* B3N2P (space group R32, no. 155), Si_N (site 2 of 2), substitution level 1/12: PBE+D3(BJ) (remark: doubtful) net spin moment of the cell 0.481 μB, largest spin moment on one atom 0.046 μB
* MnSnO3 (space group R3c), Bi substituting for Sn, 1 in 8: DFT (PBEsol) net spin moment of the cell 0.991 μB, largest spin moment on one atom 3.917 μB
* GaAl2N3 (space group Cmc21, no. 36), neutral V_Al (site 1 of 2), 48 atoms/cell: r2SCAN meta-GGA net spin moment of the cell 3 μB, largest spin moment on one atom 0.494 μB
* Na3GdBr6 (space group R3, no. 146), neutral V_Na (site 3 of 3), 30 atoms/cell: DFT (PBE) net spin moment of the cell 20 μB, largest spin moment on one atom 6.764 μB
* ZnSiN2 (space group R3m, no. 160), neutral V_Si, 28 atoms/cell: r2SCAN meta-GGA (remark: doubtful: the moment doesn't fit the electron count, so bands are partly filled on this k-mesh) net spin moment of the cell 1.265 μB, largest spin moment on one atom 0.798 μB
* rhombohedral graphite (C) (space group R-3m, no. 166), neutral V_C, 32 atoms/cell: DFT-LDA (remark: doubtful: the moment doesn't fit the electron count, so bands are partly filled on this k-mesh) net spin moment of the cell 0.724 μB, largest spin moment on one atom 0.158 μB
* ordered AlSe0.75S0.25 (space group P3m1, no. 156), Sn_Al (site 4 of 4), doped with 6.25% tin: PBE+D3(BJ) (remark: doubtful: the moment doesn't fit the electron count, so bands are partly filled on this k-mesh) net spin moment of the cell 0.658 μB, largest spin moment on one atom 0.036 μB
* LiGe2N3 (space group Cmc21, no. 36), neutral V_N (3-fold site), 36 atoms/cell: r2SCAN meta-GGA net spin moment of the cell 1 μB, largest spin moment on one atom 0.120 μB
* InGa3SeS3 (space group P3m1), P substituting for Se, 1 in 4: DFT-LDA (remark: doubtful) net spin moment of the cell 0.444 μB, largest spin moment on one atom 0.112 μB
* BiSbSe2Te, I_Se (next to 1 Bi and 2 Sb) in a sheet, substitution level 1/8: DFT (PBEsol) (remark: doubtful) net spin moment of the cell 0.383 μB, largest spin moment on one atom 0.021 μB
* alpha-AlF3 (space group R-3c, no. 167), neutral V_Al, 32 atoms/cell: DFT-LDA net spin moment of the cell 3 μB, largest spin moment on one atom 0.320 μB
* YLuTa2O8 (space group P2, no. 3), Ti_Ta (site 2 of 2), substitution level 1/4: DFT (PBEsol) net spin moment of the cell 0.970 μB, largest spin moment on one atom 0.109 μB
* ordered Sc0.8Al0.2N (space group R-3m, no. 166), neutral V_Sc (site 2 of 2), 40 atoms/cell: DFT (PBE) (remark: doubtful) net spin moment of the cell 1.026 μB
* stishovite (SiO2) (space group P42/mnm, no. 136), N_O, +1% equibiaxial strain parallel to (001), N doping level 12.5%: revPBE net spin moment of the cell 1 μB, largest spin moment on one atom 0.580 μB
* ordered Ge1.5Si1.5N4 (space group P-6, no. 174), neutral V_N (next to 3 Si), 28 atoms/cell: r2SCAN meta-GGA net spin moment of the cell 1 μB, largest spin moment on one atom 0.106 μB
* AlN (space group R-3m), neutral N vacancy, under +0.8% of biaxial strain in the (111) plane, 32-atom cell: vdW-DF (remark: doubtful: the cell isn't fully relaxed) net spin moment of the cell 1 μB, largest spin moment on one atom 0.100 μB
* ordered In0.5Al0.5N (space group P3m1, no. 156), C_N (next to 1 Al and 3 In), doped with 5.56% carbon: PW91 (remark: doubtful: the moment doesn't fit the electron count, so bands are partly filled on this k-mesh) net spin moment of the cell 0.848 μB, largest spin moment on one atom 0.291 μB
* rock-salt PbTe (space group Fm-3m, no. 225), In_Pb, substitution level 1/16: DFT (PBEsol) (remark: doubtful) net spin moment of the cell 0.494 μB, largest spin moment on one atom 0.085 μB
* Zr3GeO8 (space group I-42m), neutral Zr vacancy (4-fold site), 24-atom cell: SCAN net spin moment of the cell 4 μB, largest spin moment on one atom 0.696 μB
* wurtzite-derived MgGeN2, C_N (site 1 of 2), substitution level 1/16: DFT (PBEsol) net spin moment of the cell 1 μB, largest spin moment on one atom 0.377 μB
* LiCr3O8 (space group Pnnm), neutral O vacancy (site 1 of 3), 48-atom cell: r2SCAN meta-GGA (remark: not the ground state) net spin moment of the cell 14 μB, largest spin moment on one atom 2.292 μB
* Li2TaNbO6 (space group R3, no. 146), Pt_Li (site 1 of 2), substitution level 1/8: DFT (PBE) net spin moment of the cell 1 μB, largest spin moment on one atom 0.743 μB
* Zr4N4Cl3Br, neutral V_Cl (site 1 of 2) in a sheet, 36 atoms/cell: r2SCAN meta-GGA net spin moment of the cell 1 μB, largest spin moment on one atom 0.075 μB
* Mg3Zn2O5 (space group R-3m), neutral Mg vacancy (site 1 of 2), 40-atom cell: r2SCAN meta-GGA (remark: doubtful) net spin moment of the cell 2 μB
* CsHgF3 (space group P4/mmm, no. 123), neutral V_Hg, biaxial ε∥ = -1.2% on (001), 30 atoms/cell: DFT-LDA (remark: doubtful: the moment doesn't fit the electron count, so bands are partly filled on this k-mesh) net spin moment of the cell 0.705 μB, largest spin moment on one atom 0.069 μB
* HfZrS2Se2 (space group P-3m1, no. 164), vanadium atom occupying a Hf lattice site, substitution level 1/4: DFT-LDA (remark: doubtful: the moment doesn't fit the electron count, so bands are partly filled on this k-mesh) net spin moment of the cell 1.273 μB, largest spin moment on one atom 1.215 μB
* wurtzite MgS (space group P63mc), As substituting for S, 2.78% As: DFT (PBEsol) net spin moment of the cell 1.002 μB, largest spin moment on one atom 0.300 μB
* SrSnF4 (space group R-3m), O substituting for F (next to 3 Sn and 1 Sr), 1 in 16: PBEsol+D3(BJ) net spin moment of the cell 1 μB, largest spin moment on one atom 0.229 μB
* CdO (space group F-43m, no. 216), neutral V_Cd, 32 atoms/cell: DFT-LDA net spin moment of the cell 0.000 μB, largest spin moment on one atom 0.000 μB
* GeSi5 (space group P3m1), neutral Si vacancy (site 7 of 10), 36-atom cell: r2SCAN meta-GGA (remark: doubtful) net spin moment of the cell 0.223 μB, largest spin moment on one atom 0.046 μB
* CaCN2 (space group C2/m, no. 12), neutral V_C, biaxial ε∥ = -0.5% on (0001), 32 atoms/cell: rSCAN (remark: doubtful) net spin moment of the cell 2 μB
* B1 SrS, P_S, substitution level 1/27: DFT (PBEsol) net spin moment of the cell 1 μB, largest spin moment on one atom 0.489 μB